Ac₄TeSeS₄ (#10), gap: HSE06, wavelength: 589, thickness: 500
functional: r2SCAN with spin-orbit coupling, by independent particles and with the shift to HSE06's gap, at 589 nm
index of refraction at λ = 589 nm with spin–orbit interaction (if hν is below the direct bandgap): 2.54
Δn at 589 nm (with SOC, for hν < direct E_g): 0.038